| compound | system | method | remark | onset energy E_onset of the O K absorption edge at 0.25 Mb (average of 16 site values, 1 eV broadening, calibrated against the measured ZnO peak) [eV] | lowest O K-edge XAS onset energy among 16 sites (at a cross section of 0.25 Mb, broadened by 1 eV, aligned to the experimental ZnO peak) [eV] | O K-edge XANES onset energy (maximum across 16 sites, 0.25 Mb cross-section criterion, 1 eV broadening, energy scale aligned with the measured ZnO peak) [eV] | 1σ spread in the O K-edge onset energy across 16 sites [eV] | O K-edge XANES onset at 0.25 Mb (mean of the 3 sites with 2 Ga and 2 Zn nearest neighbours, broadened by 1 eV, energy scale aligned to the measured ZnO peak) [eV] | mean O K-edge absorption onset over the 5 sites bonded to 1 In, 1 Ga and 1 Zn (cross-section threshold 0.25 Mb, 1 eV broadening, calibrated to the measured ZnO peak) [eV] |
|---|---|---|---|---|---|---|---|---|---|
| amorphous InGaZnO4 generated with a cooling rate of 3 K/ps | O atom (of those within 4 Å) whose 1s level changes most at an O vacancy (charge 0) | LAK with a full core hole on r2SCAN geometries | such values missed their lab check; a learned potential made the glass; some sites include a lasting rearrangement of the glass | 531.89 | 531.00 | 532.97 | 0.56 | 532.52 | 531.52 |